Computed values

Calculations on gas-phase fragmentation of the ReOCl₂⁻ anion to Cl⁻ and neutral ReOCl with ωB97M-V//ωB97X-D3(BJ) (remark: not checked against measurements) yield a D(0 K) of 2.69 eV.